the decomposition of surface-bound MoO2Cl2 to surface-bound MoO2Cl and Cl on Mo(110) with 14.3 coadsorbed Al atoms per nm² (supercell area of 1.12 nm²) was studied in harmonic transition-state theory on r²SCAN+rVV10//rev-vdW-DF2 (remark: the same calculation in rev-vdW-DF2 missed its lab check on clean surfaces' barriers; may be too fast, as any rise to the separated fragments isn't counted), where its log10 of the reaction probability per gas-surface collision at 300 °C equals 0.0.